Computed values

rev-vdW-DF2 gives diffusion of the interstitial H along the coincidence interface of C54 TiSi2(001) with two sheets of graphene (matched at 1:4 surface cells, rotated by 0.1°, graphene strained by -2.8% and -3.4%, with a the shortest axis and c the longest) (remark: the same calculation in r2SCAN missed its lab check; an idealized interface) an energy of the defect at the boundary minus that of the same defect in bulk TiSi2 of -0.68 eV. PBEsol predicts that diffusion of the pair of substitutional Cl and a vacancy on Si sites along the coherent interface of C54 TiSi2(001) with O-terminated α-quartz SiO2(0001) (lattice-matched with 1:1 surface cells at a relative rotation of 0.1°, SiO2 lattice strained -2.9% and -3.4%, lattice parameters ordered a < b < c) (remark: the same calculation in r2SCAN missed its lab check; an idealized interface) has an energy of the defect at the boundary minus that of the same defect in bulk TiSi2 of -3.47 eV. RPBE gives diffusion of the Ti vacancy along the coincidence interface of C54 TiSi2(001) with N-terminated wurtzite AlN(000-1) (lattice-matched with 4:9 surface cells at a relative rotation of 0.1°, AlN lattice strained 2.5% and 1.9%, lattice parameters ordered a < b < c) (remark: the same calculation in r2SCAN missed its lab check; an idealized interface) an energy of the defect at the boundary minus that of the same defect in bulk TiSi2 of -1.85 eV. RPBE gives diffusion of the pair of substitutional Cl and a vacancy on Si sites along the (101) twin boundary in C54 TiSi2 (axis convention a < b < c (shortest to longest)) (remark: not checked against measurements) an energy of the defect at the boundary minus that of the same defect in bulk TiSi2 of -1.31 eV.